Relaxed structures from a DFT study of an adlayer of C2H5 on Al/Cu-terminated θ-CuAl2(101)

They can include metastable forms and reference structures, such as a clean host or a free molecule. Learned potentials proposed many of the starting structures, and made any amorphous part.

A slab (Al48C24Cu24H60), relaxed in rev-vdW-DF2 with the first 30 atoms held:
156
Lattice="12.0884 0 0 -3.0221 11.6434 0 0 0 25" pbc="T T F"
Al 3.979 2.763 6
Al 10.023 2.763 6
Al 0.957 6.644 6
Al 7.001 6.644 6
Al -2.065 10.525 6
Al 3.979 10.525 6
Cu 0 1.254 6.348
Cu 6.044 1.254 6.348
Cu 3.022 5.135 6.348
Cu 9.066 5.135 6.348
Cu 0 9.016 6.348
Cu 6.044 9.016 6.348
Al 0.957 3.626 6.696
Al 7.001 3.626 6.696
Al 3.979 7.507 6.696
Al 10.023 7.507 6.696
Al 0.957 11.388 6.696
Al 7.001 11.388 6.696
Al 2.065 1.235 7.896
Al 8.11 1.235 7.896
Al -0.957 5.116 7.896
Al 5.088 5.116 7.896
Al 2.065 8.997 7.896
Al 8.11 8.997 7.896
Cu 3.022 3.607 8.244
Cu 9.066 3.607 8.244
Cu 0 7.488 8.244
Cu 6.044 7.488 8.244
Cu 3.022 11.369 8.244
Cu 9.066 11.369 8.244
Al 11.12 2.132 8.492
Al 7.985 5.879 8.529
Al 2.022 5.996 8.544
Al -1.067 9.846 8.548
Al 5.124 2.142 8.598
Al 5.04 9.844 8.557
Al 9.914 7.481 9.437
Al 0.966 11.302 9.539
Al 0.943 3.67 9.745
Al 7.069 11.289 9.713
Al 3.976 7.453 9.823
Al 7.071 3.618 9.892
Cu 2.996 2.01 10.127
Cu 9.037 2.068 10.223
Cu 6.007 5.886 10.209
Cu -0.253 6.005 10.161
Cu 2.955 9.783 10.236
Al 1.104 0.268 10.514
Al 7.091 0.429 10.468
Al 3.874 4.401 10.532
Al 9.866 4.514 10.463
Cu 9.022 9.727 10.48
Al 7.211 8.003 10.604
Al 0.621 8.478 10.555
Al 11.291 2.045 11.152
Al 1.811 5.961 11.309
Al 5.19 9.712 11.378
Al 5.032 1.912 11.464
Cu 3.292 0.135 11.778
Cu 9.597 7.649 11.801
Cu 9.191 0.327 11.913
Cu 5.764 4.215 12.029
Cu -0.09 4.331 11.999
Al 8.017 5.691 12.015
Cu 2.846 8.085 12.044
Al 1.677 2.423 12.174
Al -1.155 9.802 12.287
Al 7.494 2.381 12.374
Al 2.145 10.361 12.701
Al 7.74 10.243 12.802
Al 3.675 5.512 13.127
H 10.201 3.367 13.174
Al -1.073 6.265 13.222
H 5.513 7.303 13.161
H 11.709 0.89 13.436
H 10.043 1.33 13.431
H 1.318 7.624 13.518
C 10.718 0.493 13.725
C 10.731 4.176 13.695
H 4.089 8.138 13.705
H 6.318 0.669 13.827
C 4.615 7.161 13.773
C 1.564 8.653 13.839
H 0.564 9.128 13.769
H 6.478 4.727 13.928
H 9.849 4.824 13.926
C 7.328 5.459 13.909
H 6.818 6.426 13.882
H 8.271 8.046 13.876
H 4.197 1.285 13.96
H 6.579 8.426 14.017
C 2.13 1.946 14.072
H 5.196 10.757 14.139
H -2.304 11.011 14.053
H 1.755 0.923 14.194
H 1.627 4.392 14.181
C 7.574 8.831 14.229
C -1.603 10.178 14.228
C 3.089 11.295 14.179
H 4.035 2.997 14.341
C 7.899 2.27 14.363
H 8.331 1.278 14.527
C 3.583 2.01 14.514
H 8.741 2.965 14.463
H -2.227 9.342 14.547
C 2.372 5.072 14.61
H 1.518 2.565 14.735
H 1.848 6.044 14.658
H -0.297 2.7 14.847
C 4.337 10.713 14.83
H -0.43 7.961 14.948
H 2.304 11.419 14.945
C -0.771 3.672 15.006
C -1.044 7.067 15.07
H 10.019 7.479 15.066
H 4.231 9.664 15.124
H 0.22 11.103 15.075
C 10.611 0.362 15.252
H 6.235 3.4 15.306
C 8.035 5.412 15.264
C 4.91 6.898 15.263
C 1.972 8.624 15.314
H -0.02 4.347 15.422
H 8.631 4.512 15.446
H 5.413 5.936 15.422
H 8.699 6.273 15.371
C -0.685 10.568 15.392
C 6.877 2.526 15.478
H 2.978 8.239 15.462
H 6.211 1.668 15.62
H 3.698 1.777 15.588
H 6.741 11.391 15.56
H 10.485 1.342 15.732
H 5.543 7.679 15.71
H 4.612 11.268 15.746
H 8.495 11.546 15.667
H 10.538 3.533 15.775
C 7.702 8.964 15.756
H 1.936 9.616 15.776
H 3.992 6.847 15.853
H 1.302 7.974 15.897
C 2.745 4.639 16.045
H -0.365 9.682 15.956
H 3.77 4.253 16.147
H 7.308 5.469 16.093
H 8.616 9.478 16.084
H -1.207 11.225 16.111
H 7.714 7.968 16.227
H 6.852 9.504 16.194
H 7.399 2.694 16.436
H 2.075 3.843 16.415
C -0.783 6.476 16.458
H 0.233 6.07 16.566
H 10.604 5.67 16.715
H 2.653 5.476 16.753
H -0.901 7.258 17.231

A slab (Al48C26Cu24H65), relaxed in rev-vdW-DF2 with the first 30 atoms held:
163
Lattice="12.0884 0 0 -3.0221 11.6434 0 0 0 25" pbc="T T F"
Al 3.979 2.763 6
Al 10.023 2.763 6
Al 0.957 6.644 6
Al 7.001 6.644 6
Al -2.065 10.525 6
Al 3.979 10.525 6
Cu 0 1.254 6.348
Cu 6.044 1.254 6.348
Cu 3.022 5.135 6.348
Cu 9.066 5.135 6.348
Cu 0 9.016 6.348
Cu 6.044 9.016 6.348
Al 0.957 3.626 6.696
Al 7.001 3.626 6.696
Al 3.979 7.507 6.696
Al 10.023 7.507 6.696
Al 0.957 11.388 6.696
Al 7.001 11.388 6.696
Al 2.065 1.235 7.896
Al 8.11 1.235 7.896
Al -0.957 5.116 7.896
Al 5.088 5.116 7.896
Al 2.065 8.997 7.896
Al 8.11 8.997 7.896
Cu 3.022 3.607 8.244
Cu 9.066 3.607 8.244
Cu 0 7.488 8.244
Cu 6.044 7.488 8.244
Cu 3.022 11.369 8.244
Cu 9.066 11.369 8.244
Al 11.156 2.105 8.546
Al 8.062 5.961 8.548
Al 5.031 2.107 8.556
Al 2.066 5.97 8.585
Al -1.078 9.779 8.564
Al 5.011 9.833 8.57
Al 0.891 11.34 9.528
Al 7.063 11.269 9.717
Al 6.983 3.547 9.771
Al 1.044 3.578 9.785
Al 3.943 7.466 9.762
Al 10.029 7.496 9.796
Cu 0.035 5.914 10.084
Cu 5.954 5.92 10.143
Cu 9.048 2.041 10.155
Cu 3.049 2.076 10.237
Cu 2.797 9.879 10.202
Al 10.22 4.274 10.338
Al 7.069 8.343 10.435
Al 1.206 0.28 10.498
Al 6.896 0.603 10.525
Cu 9.119 9.745 10.455
Al 3.879 4.508 10.563
Al 0.764 8.271 10.644
Al 11.234 1.902 11.33
Al 8.037 5.843 11.392
Al 4.968 9.788 11.377
Al 5.116 2.196 11.677
Cu 9.043 0.355 11.839
Al 1.906 5.857 11.759
Cu 10.412 6.166 11.823
Cu 3.493 0.285 11.868
Cu 3.017 8.169 11.914
Cu 0.027 4.215 11.957
Cu 6.158 4.331 12.025
Al -0.867 9.858 12.089
Al 1.64 2.273 12.326
Al 8.534 3.284 12.33
Al 5.331 7.086 12.273
Al 8.632 9.293 12.93
Al 2.236 10.449 12.936
H 10.988 0.028 13.26
H 6.483 10.671 13.421
H 6.726 0.787 13.498
H 4.423 2.693 13.64
C 0.982 5.517 13.63
H 2.43 7.682 13.609
C 5.172 3.521 13.654
H 4.52 4.411 13.714
H 8.148 6.803 13.692
H 9.881 7.169 13.66
H 0.146 4.786 13.811
H 0.481 6.488 13.788
H 0.91 8.454 13.813
C 7.538 10.783 13.776
H 10.255 2.339 13.934
H -1.606 11.292 13.9
C 8.882 7.577 13.985
C 1.983 8.654 13.964
C -1.515 10.205 14.05
C 9.311 2.877 14.146
C 6.193 0.093 14.179
C 5.538 7.659 14.198
H 6.436 8.301 14.187
C 1.35 2.079 14.333
H 4.7 8.367 14.301
H 0.579 1.288 14.357
H 2.594 4.335 14.514
H -2.483 9.942 14.509
H 5.367 0.692 14.602
H 8.66 2.138 14.642
H 10.226 4.816 14.608
H 0.818 2.982 14.672
C 2.033 5.256 14.711
H 2.768 6.072 14.753
H 3.128 0.933 14.913
H 6.598 2.445 14.91
C 6.013 3.369 14.917
H 6.713 4.203 15.028
H 0.426 10.429 15.008
H 4.826 10.535 14.993
C 9.603 4.045 15.092
C -0.545 9.957 15.204
C 2.485 1.737 15.3
C 7.53 11.03 15.29
C 4.11 11.308 15.31
H 8.682 4.546 15.423
H 4.756 6.009 15.421
H 6.518 6.139 15.416
C 5.589 6.725 15.401
H -0.371 8.888 15.391
H 3.135 2.603 15.49
C 8.873 7.688 15.518
C 2.307 8.653 15.467
H 10.04 0.326 15.552
H 7.726 0.514 15.692
H 1.586 5.152 15.716
H 3.381 8.553 15.669
H 8.55 11.105 15.7
H 5.378 3.346 15.822
H 7.02 10.218 15.831
H 7.916 8.093 15.878
H 9.667 8.341 15.9
H 10.136 3.711 16
H 9.012 6.707 15.999
H 1.799 7.804 15.961
H 1.968 9.56 15.981
H -0.934 10.395 16.141
H 3.56 10.907 16.171
H 2.098 1.41 16.281
H 5.554 7.29 16.351
H -0.44 6.492 16.647
H 3.841 4.59 17.106
C -0.386 6.689 17.736
H 1.453 3.89 17.791
H -0.664 7.751 17.853
C 3.579 4.24 18.118
H 9.649 5.944 18.09
H 3.833 3.167 18.162
H -1.179 4.723 18.329
C 2.1 4.505 18.445
Al 1.467 6.382 18.364
H 2.37 8.759 18.408
C -1.411 5.792 18.458
H 4.572 7.441 18.506
H 4.252 4.762 18.814
C 2.506 7.9 19.091
C 3.997 7.707 19.407
H 1.883 4.14 19.469
H -1.432 5.987 19.543
H 4.458 8.616 19.828
H 1.969 8.205 20.012
H 4.158 6.897 20.135

A slab (Al48C26Cu24H65), relaxed in rev-vdW-DF2 with the first 30 atoms held:
163
Lattice="12.0884 0 0 -3.0221 11.6434 0 0 0 25" pbc="T T F"
Al 3.979 2.763 6
Al 10.023 2.763 6
Al 0.957 6.644 6
Al 7.001 6.644 6
Al -2.065 10.525 6
Al 3.979 10.525 6
Cu 0 1.254 6.348
Cu 6.044 1.254 6.348
Cu 3.022 5.135 6.348
Cu 9.066 5.135 6.348
Cu 0 9.016 6.348
Cu 6.044 9.016 6.348
Al 0.957 3.626 6.696
Al 7.001 3.626 6.696
Al 3.979 7.507 6.696
Al 10.023 7.507 6.696
Al 0.957 11.388 6.696
Al 7.001 11.388 6.696
Al 2.065 1.235 7.896
Al 8.11 1.235 7.896
Al -0.957 5.116 7.896
Al 5.088 5.116 7.896
Al 2.065 8.997 7.896
Al 8.11 8.997 7.896
Cu 3.022 3.607 8.244
Cu 9.066 3.607 8.244
Cu 0 7.488 8.244
Cu 6.044 7.488 8.244
Cu 3.022 11.369 8.244
Cu 9.066 11.369 8.244
Al 11.117 2.119 8.501
Al 5.093 2.137 8.562
Al 2.063 6.001 8.584
Al 8.09 5.984 8.572
Al -1.105 9.748 8.594
Al 5.038 9.843 8.574
Al 0.902 11.28 9.554
Al 0.962 3.626 9.706
Al 7.048 11.304 9.683
Al 6.998 3.683 9.827
Al 4.026 7.452 9.762
Al 10.01 7.466 9.974
Cu 2.977 2.049 10.14
Cu 0.02 5.927 10.128
Cu 8.997 2.078 10.194
Cu 2.872 9.834 10.208
Cu 6.036 5.97 10.276
Cu 9.025 9.757 10.377
Al 1.102 0.283 10.506
Al 7.102 0.432 10.453
Al 3.708 4.538 10.456
Al 9.861 4.471 10.476
Al 7.1 8.179 10.485
Al 0.715 8.283 10.678
Al 11.217 2.022 11.191
Al 5.09 1.928 11.353
Al 5.047 9.706 11.437
Cu 3.316 0.229 11.785
Cu 9.175 0.281 11.881
Cu -0.194 4.222 11.902
Al 8.021 5.847 11.943
Cu 2.947 8.108 11.854
Cu 5.679 4.23 11.983
Al 1.835 5.869 11.992
Cu -1.556 6.202 12.132
Al 1.597 2.445 12.169
Al -1.052 9.746 12.161
Al 7.547 2.519 12.28
Al 4.775 6.447 12.556
Al 7.726 10.138 12.551
Al 2.125 10.436 12.85
H 10.359 1.307 13.227
H 11.86 0.503 13.262
H 3.722 3.774 13.256
C 10.811 0.346 13.56
H 7.247 7.885 13.6
H 8.953 8.226 13.64
H 6.412 0.944 13.681
C 4.401 4.54 13.656
H -1.584 11.514 13.685
C 7.459 5.465 13.838
H 7.053 4.445 13.859
H 3.666 5.346 13.865
H 0.575 6.513 13.864
H 1.897 7.961 13.855
H 5.482 8.554 13.858
C 7.964 8.658 13.896
H 9.258 2.961 14.011
H 0.831 4.709 13.993
C 1.318 5.702 14.011
H 6.583 6.109 13.992
C -1.544 10.463 14.013
H 3.293 0.513 14.139
H 8.688 1.315 14.07
H 4.157 2.026 14.069
C 1.984 2.247 14.136
C 8.341 2.352 14.12
H 3.835 8.146 14.131
H 0.459 8.882 14.063
H -2.593 10.177 14.112
H 5.207 10.916 14.097
C 3.146 11.608 14.116
C 4.846 7.707 14.156
C 1.554 8.959 14.169
C 3.277 1.547 14.509
H 1.12 1.722 14.577
H 1.964 3.253 14.575
Al -1.006 5.46 14.59
H -0.581 2.943 14.778
C 4.361 10.996 14.799
H 5.398 0.186 14.877
H 5.561 3.18 14.869
C 4.968 4.089 14.995
C 8.357 5.628 15.036
H 8.881 6.581 15.015
C 10.689 0.32 15.092
H 9.075 4.798 15.093
H 4.171 9.982 15.158
C 2.043 5.89 15.337
H 2.719 6.745 15.312
H -1.755 7.793 15.297
C 7.859 8.907 15.406
C -0.955 10.448 15.421
H 10.549 1.332 15.487
C 7.754 2.501 15.525
C -0.86 3.69 15.539
H 5.61 4.837 15.465
H 0.105 10.704 15.451
H 6.836 11.355 15.456
H 8.586 11.568 15.54
H 3.438 1.503 15.603
H 2.628 5.005 15.609
C 5.152 7.33 15.614
H 6.861 1.878 15.662
H 4.168 3.845 15.716
C 1.934 9.152 15.652
H 6.891 9.344 15.681
H 4.699 11.581 15.67
H 7.479 3.524 15.791
H 6.173 6.963 15.751
C -1.087 7.065 15.779
H -0.101 7.543 15.763
H 8.636 9.584 15.776
H 10.211 3.406 15.854
H 2.916 8.726 15.889
H -1.066 9.477 15.914
H 7.805 5.58 15.994
H 4.478 6.561 16.006
H 7.962 7.982 15.99
H 1.966 10.202 15.97
H -1.468 11.199 16.052
H 1.337 6.064 16.165
H 8.494 2.162 16.273
H 5.048 8.211 16.272
H 1.216 8.648 16.318
H 1.105 3.703 16.556
C 0.043 3.528 16.773
H -0.029 2.504 17.183
C -1.512 6.849 17.239
H 9.669 6.232 17.336
H -0.242 4.217 17.581
H -0.722 6.342 17.813
H -1.72 7.804 17.753

A slab (Al48C26Cu24H65), relaxed in rev-vdW-DF2 with the first 30 atoms held:
163
Lattice="12.0884 0 0 -3.0221 11.6434 0 0 0 25" pbc="T T F"
Al 3.979 2.763 6
Al 10.023 2.763 6
Al 0.957 6.644 6
Al 7.001 6.644 6
Al -2.065 10.525 6
Al 3.979 10.525 6
Cu 0 1.254 6.348
Cu 6.044 1.254 6.348
Cu 3.022 5.135 6.348
Cu 9.066 5.135 6.348
Cu 0 9.016 6.348
Cu 6.044 9.016 6.348
Al 0.957 3.626 6.696
Al 7.001 3.626 6.696
Al 3.979 7.507 6.696
Al 10.023 7.507 6.696
Al 0.957 11.388 6.696
Al 7.001 11.388 6.696
Al 2.065 1.235 7.896
Al 8.11 1.235 7.896
Al -0.957 5.116 7.896
Al 5.088 5.116 7.896
Al 2.065 8.997 7.896
Al 8.11 8.997 7.896
Cu 3.022 3.607 8.244
Cu 9.066 3.607 8.244
Cu 0 7.488 8.244
Cu 6.044 7.488 8.244
Cu 3.022 11.369 8.244
Cu 9.066 11.369 8.244
Al 5.043 2.076 8.537
Al -1.059 9.82 8.496
Al 11.147 2.088 8.56
Al 2.026 5.928 8.583
Al 8.157 6.03 8.604
Al 5.134 9.859 8.611
Al 6.972 3.609 9.721
Al 3.984 7.432 9.665
Al 0.987 3.593 9.819
Al 0.993 11.343 9.841
Al 7.109 11.286 9.791
Cu 3.023 2.01 10.19
Cu 9.045 1.978 10.181
Cu 0.007 5.926 10.164
Cu 6.008 5.962 10.157
Al 10.088 7.531 10.165
Cu 3.097 9.796 10.152
Al 1.175 8.281 10.313
Cu 9.015 9.783 10.28
Al 10.173 4.222 10.381
Al 1.196 0.292 10.522
Al 3.953 4.442 10.456
Al 7.093 8.249 10.463
Al 7.036 0.431 10.583
Cu -0.692 9.727 10.941
Al 11.283 1.945 11.367
Al 5.149 2.111 11.368
Al 8.023 5.66 11.545
Al 5.104 9.69 11.641
Al 2.054 5.803 11.7
Cu 9.168 0.259 11.945
Cu 3.088 8.028 11.94
Cu 5.962 4.368 12.055
Cu 10.359 5.915 12.084
Cu 0.062 4.279 12.154
Al 1.779 2.506 12.271
Al 7.817 2.756 12.258
Al 5.229 6.875 12.44
Al -0.079 7.747 12.489
Al 7.953 10.243 12.712
H 9.526 8.379 13.107
H 7.984 7.621 13.215
H 3.862 3.633 13.306
H 4.159 0.755 13.505
H -0.288 11.369 13.465
H 9.834 2.784 13.571
C 8.534 8.506 13.582
H 11.579 0.981 13.699
C 4.828 3.998 13.685
H 9.078 1.224 13.873
C 8.88 2.322 13.898
C 3.202 0.554 14.021
C -0.588 4.964 14.005
C 2.29 1.775 14.067
H 4.596 4.984 14.104
H 10.414 5.217 14.114
H 6.38 8.064 14.116
H -0.996 9.316 14.088
H 2.695 10.151 14.114
C 8.52 11.604 14.117
H 0.742 9.371 14.184
H -2.507 11.3 14.214
H -0.047 5.882 14.275
C -0.11 8.68 14.266
H 5.646 2.096 14.428
Al 3.333 7.628 14.354
C 5.66 7.301 14.46
H 1.352 1.526 14.582
H 2.742 2.589 14.652
H 7.049 5.637 14.731
H 5.159 10.343 14.704
H -0.632 2.915 14.843
C 5.356 3.096 14.79
C 3.121 9.559 14.943
H 3.458 0.181 15.03
C -0.237 3.915 15.065
C 8.685 8.47 15.1
H 0.853 3.823 15.164
H 5.099 7.957 15.167
C 8.592 2.732 15.339
H 6.236 3.533 15.268
C 6.355 6.251 15.327
H 8.345 3.802 15.412
H 9.04 7.486 15.449
H 9.412 9.217 15.448
C 10.899 0.017 15.508
H 9.821 0.22 15.469
H 3.324 5.261 15.463
C 4.367 10.281 15.471
H 4.601 2.945 15.586
H 1.746 5.984 15.582
H 7.741 8.677 15.625
C 2.82 6.216 15.672
C -0.178 8.093 15.675
H 2.345 9.542 15.73
H 7.758 2.162 15.771
H 5.63 5.572 15.792
H -0.921 7.289 15.769
H 4.138 11.319 15.773
H 9.47 2.559 15.981
H 0.788 7.684 15.99
H 11.354 0.818 16.12
H -0.637 4.204 16.057
H 6.932 6.714 16.141
H 8.003 10.727 16.066
H -0.451 8.871 16.41
H 4.805 9.782 16.352
H 9.376 5.429 16.746
C 3.145 6.663 17.11
H 4.22 6.867 17.244
H 2.61 7.585 17.391
H 1.42 3.416 17.502
C 9.29 5.539 17.845
H 7.218 4.761 17.854
H 2.873 5.894 17.851
H 9.001 6.593 18.007
H 11.099 2.698 18.107
H 8.447 3.54 18.221
C 8.183 4.599 18.363
C 1.121 3.072 18.506
H 0.429 7.287 18.54
H 1.381 2.003 18.568
Al -1.015 5.197 18.644
C -0.374 3.326 18.778
H 1.76 3.601 19.229
H 8.002 4.742 19.44
C -0.008 6.728 19.389
H -0.62 2.967 19.797
H -0.764 7.423 19.804
H 1.886 5.823 20.033
C 1.076 6.446 20.44
H 1.542 7.37 20.819
H 0.671 5.91 21.312

A slab (Al48C26Cu24H65), relaxed in rev-vdW-DF2 with the first 30 atoms held:
163
Lattice="12.0884 0 0 -3.0221 11.6434 0 0 0 25" pbc="T T F"
Al 3.979 2.763 6
Al 10.023 2.763 6
Al 0.957 6.644 6
Al 7.001 6.644 6
Al -2.065 10.525 6
Al 3.979 10.525 6
Cu 0 1.254 6.348
Cu 6.044 1.254 6.348
Cu 3.022 5.135 6.348
Cu 9.066 5.135 6.348
Cu 0 9.016 6.348
Cu 6.044 9.016 6.348
Al 0.957 3.626 6.696
Al 7.001 3.626 6.696
Al 3.979 7.507 6.696
Al 10.023 7.507 6.696
Al 0.957 11.388 6.696
Al 7.001 11.388 6.696
Al 2.065 1.235 7.896
Al 8.11 1.235 7.896
Al -0.957 5.116 7.896
Al 5.088 5.116 7.896
Al 2.065 8.997 7.896
Al 8.11 8.997 7.896
Cu 3.022 3.607 8.244
Cu 9.066 3.607 8.244
Cu 0 7.488 8.244
Cu 6.044 7.488 8.244
Cu 3.022 11.369 8.244
Cu 9.066 11.369 8.244
Al 10.992 2.028 8.464
Al -1.059 9.842 8.477
Al 5.031 9.83 8.546
Al 5.027 2.107 8.598
Al 2.184 6.041 8.604
Al 8.194 6.061 8.584
Al 0.875 3.459 9.494
Al 7.128 3.726 9.674
Al 6.981 11.345 9.685
Al 0.913 11.312 9.755
Al 4.18 7.44 9.889
Cu 0.131 5.86 10.026
Al 10.065 7.567 10.072
Cu 2.964 9.751 10.14
Cu 2.953 1.982 10.242
Cu 8.887 2.06 10.241
Cu 6.168 5.899 10.268
Cu 8.875 9.82 10.309
Al 10.054 4.39 10.425
Al 0.872 8.345 10.422
Al 1.028 0.361 10.504
Al 6.957 0.396 10.51
Al 7.099 8.136 10.462
Cu 4.969 3.662 10.758
Cu -0.864 9.886 10.923
Al 11.11 2.025 11.205
Cu 2.308 6.438 11.17
Al 5.115 9.744 11.37
Al 2.62 4.06 11.505
Al 4.704 1.372 11.839
Cu 0.131 4.153 11.783
Al 8.176 5.928 11.797
Cu 9.175 0.296 11.943
Cu -1.391 6.12 12.028
Al 7.122 2.521 12.088
Al 4.579 5.818 12.182
Al 2.796 8.517 12.309
Al 7.637 10.085 12.532
Al 1.253 2.068 12.614
Al -0.864 8.339 12.778
Al 0.828 6.101 13.148
H 7.002 7.882 13.317
H 10.489 1.236 13.414
H 8.723 8.03 13.52
H 11.715 0.095 13.69
C 10.607 0.173 13.706
H 7.375 4.417 13.69
C 7.929 5.37 13.713
H 1.716 10.212 13.739
H 8.102 1.041 13.785
C 4.322 1.185 13.787
H 8.894 2.616 13.846
C 7.767 8.531 13.777
C 7.904 2.127 13.91
H 3.399 0.607 13.952
H 3.44 3.18 13.993
C 2.405 9.405 14.047
H 7.217 6.091 14.128
C 4.642 6.488 14.093
H 5.317 7.361 14.051
H -0.546 10.473 14.11
H 5.14 0.602 14.242
H 3.633 6.928 14.195
H -2.201 9.908 14.177
H 5.164 3.131 14.305
H 9.899 4.55 14.259
C -1.157 9.581 14.32
H 4.16 10.683 14.252
C 4.236 2.56 14.442
C 1.017 2.05 14.622
H -0.058 2.317 14.646
C 9.136 5.249 14.644
H 1.806 8.72 14.664
H 9.639 6.222 14.774
H 1.536 2.982 14.893
H 2.132 4.895 14.906
C 3.563 9.982 14.858
C 1.311 5.621 15.043
C 10.076 0.014 15.137
H 4.248 9.193 15.21
H 6.051 11.213 15.182
C 7.339 2.32 15.32
H 0.429 5.009 15.324
C 7.578 8.503 15.294
H 5.874 5.164 15.356
C 4.915 5.697 15.379
H 0.781 0.052 15.494
H 6.48 1.666 15.513
H 4.035 2.513 15.528
H 7.019 3.354 15.511
H 10.023 0.994 15.634
H 8.844 4.898 15.65
H 4.132 4.953 15.575
H 6.606 8.918 15.597
H 2.381 0.757 15.75
C 1.309 0.995 15.682
H 7.624 7.469 15.68
H 3.211 10.533 15.749
H 7.717 11.029 15.74
C -0.944 9.113 15.76
H 8.359 9.068 15.822
H 2.502 7.246 15.928
H -1.364 8.112 15.946
H 0.126 9.074 16.005
H 8.107 2.081 16.074
C 1.667 6.578 16.181
H 4.942 6.374 16.25
H 10.921 2.811 16.527
H 0.815 7.206 16.466
H -1.41 9.799 16.489
H 0.996 1.351 16.678
H 1.983 6.025 17.081
H 2.198 3.577 17.508
H 9.669 3.621 17.461
H 9.903 6.599 17.548
C 10.632 3.09 17.557
H 9.668 1.143 17.988
Al -0.094 4.31 18.322
C 10.438 1.815 18.404
H 11.367 1.228 18.48
C 1.764 3.652 18.525
C 10.006 6.514 18.641
H 0.073 6.831 18.784
H 1.714 2.602 18.874
H 9.238 5.796 18.972
C -0.67 6.059 19.049
H 2.8 5.504 19.105
H 9.739 7.495 19.068
H 10.122 2.052 19.434
C 2.703 4.458 19.437
H 3.721 4.036 19.468
H -0.607 5.99 20.153
H 2.334 4.489 20.474

A slab (Al48C26Cu24H65), relaxed in rev-vdW-DF2 with the first 30 atoms held:
163
Lattice="12.0884 0 0 -3.0221 11.6434 0 0 0 25" pbc="T T F"
Al 3.979 2.763 6
Al 10.023 2.763 6
Al 0.957 6.644 6
Al 7.001 6.644 6
Al -2.065 10.525 6
Al 3.979 10.525 6
Cu 0 1.254 6.348
Cu 6.044 1.254 6.348
Cu 3.022 5.135 6.348
Cu 9.066 5.135 6.348
Cu 0 9.016 6.348
Cu 6.044 9.016 6.348
Al 0.957 3.626 6.696
Al 7.001 3.626 6.696
Al 3.979 7.507 6.696
Al 10.023 7.507 6.696
Al 0.957 11.388 6.696
Al 7.001 11.388 6.696
Al 2.065 1.235 7.896
Al 8.11 1.235 7.896
Al -0.957 5.116 7.896
Al 5.088 5.116 7.896
Al 2.065 8.997 7.896
Al 8.11 8.997 7.896
Cu 3.022 3.607 8.244
Cu 9.066 3.607 8.244
Cu 0 7.488 8.244
Cu 6.044 7.488 8.244
Cu 3.022 11.369 8.244
Cu 9.066 11.369 8.244
Al 11.125 2.152 8.464
Al -1.051 9.804 8.537
Al 5.088 2.11 8.6
Al 2.083 5.998 8.598
Al 8.053 5.963 8.584
Al 5.028 9.818 8.592
Al 6.979 11.378 9.629
Al 0.98 3.637 9.73
Al 10.063 7.447 9.714
Al 0.928 11.292 9.657
Al 7.001 3.641 9.859
Al 4.008 7.455 9.859
Cu 3.012 2.038 10.191
Cu 9.013 2.131 10.228
Cu 0.019 5.941 10.184
Cu 2.936 9.863 10.208
Cu 6.009 5.931 10.268
Cu 8.955 9.906 10.252
Al 1.135 0.406 10.395
Al 7.117 0.492 10.442
Al 9.77 4.585 10.429
Al 3.78 4.484 10.464
Al 0.934 8.244 10.519
Al 6.97 8.224 10.533
Al 11.267 1.98 11.116
Al 5.075 1.837 11.482
Al 5.048 9.804 11.509
Al -0.959 9.726 11.573
Cu 9.046 8.161 11.812
Cu 9.226 0.342 11.894
Cu -0.207 4.197 11.87
Al 1.981 5.873 11.932
Cu 3.279 0.186 11.961
Cu 5.763 4.181 12.007
Al 7.952 5.935 12.009
Cu 3.015 8.216 11.985
Al 1.695 2.546 12.218
Al 7.551 2.477 12.373
Al -1.165 6.365 12.382
Al 4.806 6.377 12.515
Al 7.473 10.11 12.849
Al 2.334 10.537 12.83
H 9.905 3.678 13.02
H 11.918 0.456 13.154
H 10.48 1.402 13.216
H -2.019 10.486 13.3
H 1.836 0.313 13.42
H 3.795 3.634 13.371
C 10.889 0.423 13.542
C 10.568 4.413 13.489
C -0.991 10.87 13.474
C 4.543 4.379 13.689
H 9.834 5.218 13.684
H 2.053 7.833 13.703
H -1.199 8.519 13.743
H 0.709 8.87 13.735
H 0.83 4.754 13.802
H 7.509 4.488 13.935
H 3.879 5.233 13.935
C 1.407 5.675 13.887
H 0.634 6.459 13.901
H 5.794 8.255 13.906
H 6.39 0.986 13.983
C 7.644 5.58 14.004
H 6.618 5.97 14.044
C -1.464 7.489 14.004
H 9.522 7.482 13.988
C 1.782 8.875 13.963
H 8.507 1.053 14.136
H 9.32 2.563 14.139
C 4.962 7.576 14.146
H 4.085 8.237 14.085
C 8.325 2.13 14.225
C 1.711 2.336 14.236
H 7.748 8.061 14.275
H 5.188 10.858 14.309
C 3.139 11.607 14.305
H 0.853 1.669 14.397
H 3.695 1.407 14.596
H 1.37 3.31 14.588
C 7.857 9.11 14.58
H -0.55 2.943 14.73
H 8.945 9.265 14.672
C 11.039 3.902 14.845
H 5.506 2.876 14.89
C -0.607 10.562 14.917
H 5.334 0.092 15.027
C 5.215 3.928 14.976
C 4.332 10.955 14.997
C 10.872 0.421 15.073
C 2.873 1.906 15.131
H -0.563 9.5 15.149
H 6.103 4.502 15.221
H 0.36 10.992 15.185
H -0.341 4.568 15.346
C 2.054 5.666 15.268
H 4.116 9.937 15.324
H 2.7 4.795 15.428
C 8.26 5.844 15.38
H 9.93 0.049 15.485
H 11.02 1.424 15.493
H 10.201 3.744 15.543
H 9.182 5.287 15.54
H 2.643 6.563 15.465
C -1.04 7.229 15.454
C 2.021 8.991 15.486
H 8.658 11.433 15.458
H 3.299 2.771 15.636
H 8.474 6.896 15.585
C 5.094 7.075 15.592
H 0.033 7.364 15.59
H -1.355 10.999 15.601
C 7.865 2.393 15.661
H -1.276 6.221 15.795
H 4.483 6.197 15.811
H 6.123 6.812 15.84
H 2.975 8.546 15.784
H 2.532 1.232 15.927
H 6.91 1.914 15.909
H 7.768 3.458 15.889
H 4.556 4.021 15.855
H 2.014 10.017 15.865
H 4.67 11.507 15.89
C 7.256 9.276 15.991
H 6.192 9.539 15.997
H 1.283 5.621 16.06
H -1.555 7.924 16.143
H 1.253 8.452 16.056
H 7.572 5.508 16.178
H 4.798 7.856 16.312
H 8.62 1.985 16.357
H 7.356 8.338 16.56
H 7.785 10.038 16.573
